NaLiRaSnSe4 (I-4)
functional: DFT (PBEsol)
εs: 11

cubic BNbO4 (F-43m, #216), (001) plane strained biaxially by +2%
functional: DFT (PBEsol)
εs: 6

tetragonal Zn4SSe3 (I-42m, #121)
functional: r2SCAN meta-GGA
εs: 9

orthorhombic Sc2O3 (Pbcn, #60)
functional: r2SCAN meta-GGA
εs: 23
expt.: Sc2O3 (phase not stated): static permittivity = 14 (single crystal, 298 K, 50 Hz to 50 kHz)

triclinic CdGaAlSeS2Te (P1, #1), at the lattice parameters of MgGaAlSeS2Te
functional: DFT (PBEsol)
εs: 10

BaBiO2Br (I4mm)
functional: DFT (PBEsol)
εs: 20

monoclinic InGaSSe2 (Cc, #9), (010) plane strained biaxially by -1.5%
functional: r2SCAN meta-GGA
εs: 11

orthorhombic InVO4, +0.8% strain applied along the [100] axis
functional: DFT (PBEsol)
εs: 9

zinc-blende BeTe
functional: r2SCAN meta-GGA
εs: 8

monoclinic RbHS (P2_1/m, #11), (010) plane strained biaxially by +1.5%
functional: r2SCAN meta-GGA
remark: doubtful: two programs disagree under PBEsol
εs: 6

wurtzite MgSe (P63mc), +1.5% biaxial strain in the (11-20) plane
functional: r2SCAN meta-GGA
εs: 7

rhombohedral CaNiF6 (R-3, #148)
functional: DFT (PBEsol)
εs: 6

CsNaZnS2 (I-4m2)
functional: r2SCAN meta-GGA
εs: 14

NaInGeF6 (P312)
functional: r2SCAN meta-GGA
εs: 11

KZnAuSe2 (Cmme)
functional: r2SCAN+D3(BJ)
εs: 12

27R-SiC (R3m), +0.8% biaxial strain in the (0001) plane
functional: DFT (PBEsol)
εs: 11
expt.: unstrained SiC (3C and 6H): static permittivity = 9.7

hexagonal NaBrF2 (P6_3/mmc, #194), -1.5% strain applied along the [0001] axis
functional: DFT (PBEsol)
εs: 6

γ-TaNO, (001) plane strained biaxially by -2.4%
functional: r2SCAN+D3(BJ)
εs: 29

orthorhombic PbAsO2I (Cmcm, #63)
functional: DFT (PBEsol)
remark: doubtful: two programs disagree under PBEsol
εs: 35

AgLiZnTe2 (P3m1)
functional: DFT (PBEsol)
remark: doubtful
εs: 20

hexagonal Na2ZrF6 (P-62m, #189)
functional: r2SCAN+D3(BJ)-ATM
εs: 9

anosovite-type Ta3N5
functional: DFT (PBEsol)
εs: 43

tetragonal HfGeO4 (I4_1/amd, #141)
functional: r2SCAN meta-GGA
εs: 14

Na2CdI4 (Cmmm)
functional: DFT (PBEsol)
εs: 8

AlGaV2O8 (Cm)
functional: DFT (PBEsol)
εs: 31

triclinic Ba4Si3GeO12 (P1, #1)
functional: r2SCAN meta-GGA
εs: 14

monoclinic Mg4ZrSnO8 (P2/m, #10)
functional: r2SCAN+D3(BJ)
εs: 13

chalcopyrite ZnSiP2 (I-42d, #122)
functional: r2SCAN+D3(BJ)-ATM
εs: 11
expt.: static permittivity = 11.2

tetragonal Ba2AlO3Br (P4/nmm, #129)
functional: DFT (PBEsol)
εs: 13

orthorhombic Ba4AsCl5 (Immm, #71)
functional: DFT (PBEsol)
εs: 10

alpha-PbO2-type GeO2 (Pbcn), +1.5% biaxial strain in the (001) plane
functional: r2SCAN meta-GGA
εs: 14
expt.: unstrained GeO2 (phase not stated): static permittivity = 7.44 (in the basal plane, 298 K, infrared)

antifluorite Mg2C, (001) plane strained biaxially by +1.5%
functional: BLYP
remark: doubtful
εs: 20